1. MnFeGe (010) (space group #59), t_film = 9.4 Å: DFT (PBEsol) near-Fermi-level density of states (DOS, window half-width ≈ 0.2 eV) 0.750 states/eV per atom, DOS spin polarization near E_F -40.28 %, maximum local spin moment 3.132 Bohr magnetons
2. tau-manganese aluminum (space group #123): DFT-LDA (remark: doubtful: it relaxed to a cell whose proportions differ from the given one's by over 8%) near-Fermi-level density of states (DOS, window half-width ≈ 0.4 eV) 0.724 states/eV per atom, DOS spin polarization near E_F -33.25 %, maximum local spin moment 2.022 Bohr magnetons [experiment: MnAl (τ, P4/mmm): ordered moment 1.94 μB (for Mn)]
3. HfNbCuSi2 (space group C2/m), Ta substituting for Nb, 1 in 6: DFT (PBEsol) near-Fermi-level density of states (DOS, window half-width ≈ 0.4 eV) 0.283 states/eV per atom
4. Y2Pd9Te (space group #123), Bi_Y, sublattice concentration 1/4: r2SCAN+SOC near-Fermi-level density of states (DOS, window half-width ≈ 0.4 eV) 0.465 states/eV per atom